| Compound | Space group | Functional | Formation energy [eV atom⁻¹] | expt. |
|---|---|---|---|---|
| CaZr(AsO$_4$)$_2$ | I-4m2 | r²SCAN | -2.4 | - |
| Ag2Se | P212121 | r2SCAN+rVV10 | -0.1 | formation enthalpy -37.67 kJ/mol, or -0.1301 eV/atom |
| Hg$_3$GeO$_4$ | P1 | r2SCAN+rVV10 | -0.9 | - |
| intermetallic CaCu$_2$In | Pmma | r²SCAN | -0.3 | - |
| Na$_2$In$_2$GeS$_6$ | Cc | r²SCAN | -0.9 | - |
| Cu3Au-type Zr$_3$In | - | r²SCAN | -0.3 | - |
| Sr$_2$GeS$_4$ | P2$_1$ | r²SCAN | -1.6 | - |
| V$_2$SnC MAX phase | - | r²SCAN | -0.4 | - |